Calculated properties

Within r2SCAN with HSE06 band edges, Sc₅Si₃ in contact with Si(111), with Y segregated at the interface (remark: this method failed its lab check) is found to have a φBn of 0.14 eV and a φBp of 0.98 eV. Within r2SCAN+rVV10 with HSE06 band edges, Nb(110) bonded to CeO₂(111) is found to have a φBn of 0.67 eV.